Calculated properties

Q: What does HISS give for interstitial C in monoclinic HfO2 (space group P21/c) (net spin 0 μB at charge +4 and 1 μB at charge +3, in a metastable form at charge +4) (remark: one charge is never the lowest (negative U))?
A: The mass-weighted displacement ΔQ between the charge states (+4/+3) is 3.17 amu^½ Å and the largest displacement of an atom between the charge states (+4/+3) is 0.39 Å.

Task: estimate the HSE result for an Os(Si) center in β-silicon nitride (spin-polarized, total moment 1 μB at charge state +1 and 0 μB at charge state 0).
Answer: mass-weighted displacement ΔQ between the charge states (+1/0) 1.66 amu^½ Å and largest displacement of an atom between the charge states (+1/0) 0.10 Å

Q: What does HISS give for the v(O)–As(Si) complex in quartz (silicon dioxide) (space group P3_221, trigonal) (M_tot = 0 μ_B at q = +1, M_tot = 1 μ_B at q = 0, metastable state at q = 0)?
A: The mass-weighted displacement ΔQ between the charge states (+1/0) is 9.98 amu^½ Å and the largest displacement of an atom between the charge states (+1/0) is 0.89 Å.

Q: What does DD-r2SCAN give for a Ge(i) center in c-silicon (M_tot = 1 μ_B at q = +1, M_tot = 0 μ_B at q = 0, metastable state at q = 0) (remark: one charge is never the lowest (negative U))?
A: The mass-weighted displacement ΔQ between the charge states (+1/0) is 6.92 amu^½ Å and the largest displacement of an atom between the charge states (+1/0) is 0.78 Å.

Q: What does HSE give for C on Si's site next to interstitial H in 4H-SiC (space group P63mc) (on the hexagonal site of Si, net spin 0 μB at charge +1 and 1 μB at charge 0, in a metastable form at charge +1)?
A: The mass-weighted displacement ΔQ between the charge states (+1/0) is 0.58 amu^½ Å and the largest displacement of an atom between the charge states (+1/0) is 0.05 Å.

Task: estimate the r²SCAN result for a Ru(Ga) center in wurtzite gallium(III) nitride (space group P6_3mc, hexagonal) (M_tot = 1 μ_B at q = 0, M_tot = 2 μ_B at q = -1, metastable state at q = -1) (remark: one charge would lose its carrier to a band).
Answer: mass-weighted displacement ΔQ between the charge states (0/-1) 2.08 amu^½ Å and largest displacement of an atom between the charge states (0/-1) 0.17 Å